crystal	symmetry	case	method	remark	result
Os(0001) substrate with a pseudomorphic Pd coating	-	-	RPBE	the same calculation in r2SCAN+rVV10 missed its lab check on wetting; this method wrongly makes the bulk metal magnetic	layer 1 addition energy per atom, relative to the equilibrium bulk metal (negative: wets) -0.57 eV; energy change per atom on transferring metal from its unstrained bulk to monolayer 2 -0.04 eV; energy change per atom on transferring metal from its unstrained bulk to monolayer 3 0.05 eV; Δγ for the first monolayer, bulk-metal reference -1.38 J m-2
wurtzite AlN	P63mc	Ge on N's site, net spin 3 μB at charge +2 and 2 μB at charge +1	DD-r2SCAN	-	transition level ε(2+/1+) measured from the VBM 2.23 eV; transition level ε(2+/1+) measured down from the CBM 4.41 eV
monoclinic HfO2	P21/c	interstitial N, net spin 1 μB at charge -2 and 0 μB at charge -3	r²SCAN	one charge is never the lowest (negative U); the same atoms are lower as another defect; such values missed their lab check	relaxation energy in charge state -2, from the equilibrium geometry of charge state -3 1.58 eV; electron–phonon coupling strength (Huang–Rhys factor) in charge state -2, from the geometry of charge state -3 70; effective mode energy in charge state -2, one-dimensional -2/-3 configuration coordinate 20 meV; relaxation energy in charge state -3, from the equilibrium geometry of charge state -2 1.73 eV; electron–phonon coupling strength (Huang–Rhys factor) in charge state -3, from the geometry of charge state -2 72; effective mode energy in charge state -3, one-dimensional -2/-3 configuration coordinate 21 meV
reaction CH3C(C)C(CH3)CO* + O* → CH2C(C)C(CH3)CO* + OH* on the Ru(10-15) surface	-	-	optB88-vdW//rev-vdW-DF2	the same calculation in rev-vdW-DF2 missed its lab check	energy barrier measured from the isolated adsorbed reactants 1.18 eV
a-SiO2 slab with 4.1 surface OH per nm²	-	reaction O-[C3H9Si]* + Ru(EtCp)2 → O-Ru(EtCp)* + [C3H9Si]EtCp (Ru(EtCp)2 = bis(ethylcyclopentadienyl)ruthenium) at a full inhibitor layer of (diethylamino)trimethylsilane (bound by SiMe3(NEt2) + H* → SiC3H9* + C4H11N; 2.8 per nm²), at a gas pressure of 10 Pa, in a 1.45 nm² simulation cell	transition-state theory on r2SCAN+rVV10	not checked against measurements; a structure isn't fully relaxed; from a constrained structure, not a true saddle; one patch of a glass that a learned potential made; the final products' energy is unknown; the slab has a lower form; with estimated vibrations	log10(net TOF / s⁻¹) at 150 °C, without competing reactions -31.2; log10(net TOF / s⁻¹) at 250 °C, without competing reactions -25.9; log10(net TOF / s⁻¹) at 350 °C, without competing reactions -22.2
nickel monosilicide (NiSi)	Pnma, orthorhombic	Si_i, after kicking one nickel atom out of its site	RPBE + defect scattering theory	not checked against measurements; less reliable, as a host atom has left its site	Δρ_0,avg/c in the dilute limit 28.7 μΩ cm per at.%
Mo	Im-3m	in compression along [100], other stresses relaxed	r²SCAN	-	transverse strain along [010] at 0.8% compressive strain 0.2 %; transverse strain along [010] at 2% compressive strain 0.5 %; transverse strain along [010] at 4% compressive strain 1.1 %; transverse strain along [010] at 6% compressive strain 1.6 %; transverse strain along [010] at 8% compressive strain 2.3 %; transverse strain along [010] at 10% compressive strain 3.4 %
Mo2SbS2	P2_1/m, monoclinic	DFT-r2SCAN optimised structure, b_0 < a_0 < c_0	r²SCAN	-	average Fermi velocity 4.12 ×10⁵ m/s